Computed values

At the DFT-PBEsol level, a neutral phosphorus-site vacancy (4-fold site) in rhombohedral InBP$_2$ in R3m (28-atom host supercell) shows a density of states within about 0.4 eV of the Fermi energy of 0.136 states/eV per atom.
According to rev-vdW-DF2, a 2D slab of rhombohedral manganese nickel telluride MnNiTe$_2$ in R3m (thickness of 3 layers) has an average nearest-neighbor distance of 2.560 Å, a thickness d from the bottommost to the topmost atom of 17.59 Å and an average spacing between adjacent layers of 6.892 Å.
At the SevenNet-l3i5 (machine-learned potential) level, a neutral hafnium-site vacancy in tetragonal calcium hafnium nickel carbide CaHfNi$_2$C$_2$ in P$\bar{4}$m2 (24-atom supercell, elemental reference states) shows a ΔE$_f$ of 5.6 eV.
At the PBE+D3(BJ) level, a 2D slab of trigonal MoSSe in P$\bar{3}$m1 (1-layer slab) shows an average nearest-neighbor distance of 2.447 Å, a thickness d from the bottommost to the topmost atom of 3.245 Å and an a of 3.216 Å.
At the DFT (LDA) level, cubic intermetallic RhSn (001) in P2$_1$3 (10.2 Å slab) shows an average nearest-neighbor distance of 2.621 Å, a slab thickness between the outermost nuclei of 8.583 Å and a shortest interatomic distance of 2.578 Å.
At the DFT-PBEsol level, CsCl-type AgF shows an a of 2.952 Å, a calculated density of 8.189 g cm⁻³, an average nearest-neighbor distance of 2.557 Å and a mean bond length at the Ag site for 8-fold coordination of 2.557 Å. Experiment gives AgF (rock salt (B1), Fm-3m) a density of 7.076 g/cm³.
At the PBE+D4 level, tetragonal In$_3$P$_2$As (100) in I$\bar{4}$m2 (8.4 Å slab) shows a computed minimum vertical band gap of 1.144 eV.
At the DFT-PBE level, C54 TiSi$_2$ (010) in Fddd (6.2 Å slab) shows an average nearest-neighbor distance of 2.523 Å, a slab thickness between the outermost nuclei of 5.203 Å and a shortest interatomic distance of 2.490 Å.
At the DFT-PBEsol level, FeB-type HfSi (010) (7.5 Å slab) shows a WF of 3.7 eV.
At the r2SCAN+D3(BJ) level, a 2D slab of Janus SnSSe in P3m1 (thickness of 5 layers) shows a cleavage energy of 0.3 J/m2.
At the PET-MAD-S 1.6 (machine-learned potential) level, NaCl-type CsF (110) (12.8 Å slab) shows a surface energy γ of 0.3 J/m2.
According to DFT (r2SCAN), η-Hf$_3$N$_2$ (11$\bar{2}$0) (9.6 Å slab) has a WF of 3.2 eV.